formula & case & functional & remark & TS energy shift, covered minus clean surface, gas-referenced [eV] \\
\hline
the reaction Ru(C6H6)(chd)* + O* → Ru(cyclo[CCHCHCHCHCH])(chd)* + OH* on Ru(10-15) precovered with 5.9 O per nm² & 1.69 nm² cell, chd: 1,3-cyclohexadiene & optB88-vdW//rev-vdW-DF2 & the same calculation in rev-vdW-DF2 missed its lab check on clean surfaces' barriers; the layer rearranges into a higher form than its reference, and a lower one may exist; the search may have missed a lower arrangement of the layer; the clean surface's cell may differ in width & 1.50 \\
elementary step (CH$_3$)$_3$CNH$_2$(ad) → CH$_3$C(CH$_2$)(CH$_3$)NH$_2$(ad) + H(ad) on acac-modified Mo(110) (ligand density 2.3 nm⁻²) & 1.75 nm² cell, acac: acetylacetonate & rev-vdW-DF2 & this method missed its lab check on clean surfaces' barriers; the layer has a lower arrangement that the search missed; the clean surface's cell may differ in width & 0.53 \\